Simulation summary

Q: What does DFT (r2SCAN) give for Ca5Y [P4/mmm]?
A: The Y 4d PDOS per atom integrated over occupied states is 2.2 and the barycentre of the filled part of the Y 4d band referenced to the Fermi energy is -0.62 eV.

Q: What does r2SCAN+rVV10 give for CsBa<sub>2</sub>SnS<sub>4</sub> [Cmcm, #63]?
A: The Cs 5p PDOS per atom integrated over occupied states is 6.0, the barycentre of the filled part of the Cs 5p band referenced to the Fermi energy is -9.13 eV, the Ba 5p PDOS per atom integrated over occupied states is 6.0, the barycentre of the filled part of the Ba 5p band referenced to the Fermi energy is -13.29 eV, the Sn 5s PDOS per atom integrated over occupied states is 1.4 and the barycentre of the filled part of the Sn 5s band referenced to the Fermi energy is -7.81 eV.

Task: estimate the DFT (r2SCAN) result for Nb<sub>2</sub>FeCo<sub>3</sub> [P6<sub>3</sub>/mmc, #194].
Answer: Nb 4d PDOS per atom integrated over occupied states 4.4, barycentre of the filled part of the Nb 4d band referenced to the Fermi energy -2.45 eV, Fe 3d PDOS per atom integrated over occupied states 6.7, barycentre of the filled part of the Fe 3d band referenced to the Fermi energy -3.15 eV, Co 3d PDOS per atom integrated over occupied states 7.8 and barycentre of the filled part of the Co 3d band referenced to the Fermi energy -2.59 eV

Task: estimate the DFT (r2SCAN) result for Ba<sub>2</sub>HIO<sub>6</sub> [Cm, #8].
Answer: Ba 5p PDOS per atom integrated over occupied states 5.9, VBM-referenced center of mass of the occupied Ba 5p partial DOS -10.36 eV, H 1s PDOS per atom integrated over occupied states 0.3, VBM-referenced center of mass of the occupied H 1s partial DOS -6.36 eV, I 5p PDOS per atom integrated over occupied states 1.5 and VBM-referenced center of mass of the occupied I 5p partial DOS -5.50 eV

Q: What does r2SCAN+rVV10 give for Rb5Te2Cl2 [Cmce]?
A: The Rb 4p PDOS per atom integrated over occupied states is 6.0, the VBM-referenced center of mass of the occupied Rb 4p partial DOS is -11.77 eV, the Te 5s PDOS per atom integrated over occupied states is 1.8, the VBM-referenced center of mass of the occupied Te 5s partial DOS is -9.79 eV, the Te 5p PDOS per atom integrated over occupied states is 5.1 and the VBM-referenced center of mass of the occupied Te 5p partial DOS is -1.38 eV.

Task: estimate the DFT (r2SCAN) result for LiAcO(TeO<sub>3</sub>) [P2<sub>1</sub>/m, #11].
Answer: Ac 6d PDOS per atom integrated over occupied states 1.1, VBM-referenced center of mass of the occupied Ac 6d partial DOS -2.76 eV, Ac 5f PDOS per atom integrated over occupied states 0.4, VBM-referenced center of mass of the occupied Ac 5f partial DOS -2.42 eV, Te 5s PDOS per atom integrated over occupied states 1.3 and VBM-referenced center of mass of the occupied Te 5s partial DOS -8.35 eV

Task: estimate the r2SCAN+rVV10 result for K6MoBr12 [R-3].
Answer: K 3p PDOS per atom integrated over occupied states 6.0, VBM-referenced center of mass of the occupied K 3p partial DOS -11.65 eV, Mo 4d PDOS per atom integrated over occupied states 4.7, Br 4p PDOS per atom integrated over occupied states 5.5 and VBM-referenced center of mass of the occupied Br 4p partial DOS -1.08 eV

Task: estimate the r2SCAN+U result for MnFeF<sub>4</sub> [P2<sub>1</sub>/c, #14].
Answer: Mn 3d PDOS per atom integrated over occupied states 5.1, VBM-referenced center of mass of the occupied Mn 3d partial DOS -2.51 eV, Fe 3d PDOS per atom integrated over occupied states 6.1, VBM-referenced center of mass of the occupied Fe 3d partial DOS -3.26 eV, F 2p PDOS per atom integrated over occupied states 5.7 and VBM-referenced center of mass of the occupied F 2p partial DOS -5.36 eV

Task: estimate the DFT (r2SCAN) result for PrCdGa [P-62m, #189].
Answer: Pr 5d PDOS per atom integrated over occupied states 2.3, barycentre of the filled part of the Pr 5d band referenced to the Fermi energy -1.96 eV, Cd 4d PDOS per atom integrated over occupied states 9.9, barycentre of the filled part of the Cd 4d band referenced to the Fermi energy -9.20 eV, Ga 4s PDOS per atom integrated over occupied states 1.3 and barycentre of the filled part of the Ga 4s band referenced to the Fermi energy -6.18 eV

Q: What does DFT (r2SCAN) give for BaPt(AsO<sub>4</sub>)<sub>2</sub> [C2/m, #12]?
A: The Ba 5p PDOS per atom integrated over occupied states is 5.9, the VBM-referenced center of mass of the occupied Ba 5p partial DOS is -11.23 eV, the Pt 5d PDOS per atom integrated over occupied states is 7.6, the VBM-referenced center of mass of the occupied Pt 5d partial DOS is -3.92 eV, the As 4s PDOS per atom integrated over occupied states is 0.5 and the VBM-referenced center of mass of the occupied As 4s partial DOS is -9.50 eV.

Task: estimate the DFT (r2SCAN) result for CeIrSi<sub>2</sub> [Cmcm, #63].
Answer: Ce 5d PDOS per atom integrated over occupied states 2.4, barycentre of the filled part of the Ce 5d band referenced to the Fermi energy -2.71 eV, Ce 4f PDOS per atom integrated over occupied states 1.1, barycentre of the filled part of the Ce 4f band referenced to the Fermi energy -0.48 eV, Ir 5d PDOS per atom integrated over occupied states 8.1 and barycentre of the filled part of the Ir 5d band referenced to the Fermi energy -3.37 eV

Task: estimate the r2SCAN+rVV10 result for Cs4YbSn3Se9 [R3].
Answer: Cs 5p PDOS per atom integrated over occupied states 6.0, VBM-referenced center of mass of the occupied Cs 5p partial DOS -9.77 eV, Yb 5d PDOS per atom integrated over occupied states 1.6, Yb 4f PDOS per atom integrated over occupied states 13.8, VBM-referenced center of mass of the occupied Yb 4f partial DOS -0.04 eV and Sn 5s PDOS per atom integrated over occupied states 1.3

Task: estimate the DFT (r2SCAN) result for La<sub>2</sub>ScPd<sub>3</sub>Ga<sub>4</sub> [P-4m2, #115].
Answer: Pd 4d PDOS per atom integrated over occupied states 9.2, barycentre of the filled part of the Pd 4d band referenced to the Fermi energy -3.37 eV, Ga 4s PDOS per atom integrated over occupied states 1.2, barycentre of the filled part of the Ga 4s band referenced to the Fermi energy -6.29 eV, Ga 4p PDOS per atom integrated over occupied states 2.2 and barycentre of the filled part of the Ga 4p band referenced to the Fermi energy -2.22 eV

Task: estimate the DFT (r2SCAN) result for Fe<sub>2</sub>AuAl [I4/mmm, #139].
Answer: Fe 3d PDOS per atom integrated over occupied states 6.7, barycentre of the filled part of the Fe 3d band referenced to the Fermi energy -2.67 eV, Au 5d PDOS per atom integrated over occupied states 9.6, barycentre of the filled part of the Au 5d band referenced to the Fermi energy -5.91 eV, Al 3p PDOS per atom integrated over occupied states 2.6 and barycentre of the filled part of the Al 3p band referenced to the Fermi energy -4.14 eV

Q: What does DFT (r2SCAN) give for ScNb<sub>2</sub>Ga<sub>2</sub> [P4/mbm, #127]?
A: The Ga 4p PDOS per atom integrated over occupied states is 2.3 and the barycentre of the filled part of the Ga 4p band referenced to the Fermi energy is -2.44 eV.

Q: What does DFT (r2SCAN) give for AgBiO<sub>3</sub> [C2/m, #12]?
A: The O 2p PDOS per atom integrated over occupied states is 4.9 and the barycentre of the filled part of the O 2p band referenced to the Fermi energy is -3.15 eV.